Simulation summary

compound, method, remark, reaction enthalpy at 298 K [kJ/mol], ΔS_rxn at 298 K and 1 bar [J/(mol K)]
gas-phase reaction SiPh(OMe)3 + NH3 → SiPh(NH2)(OMe)2 + MeOH, PBE0-D3(BJ), not checked against measurements, 43.0, 28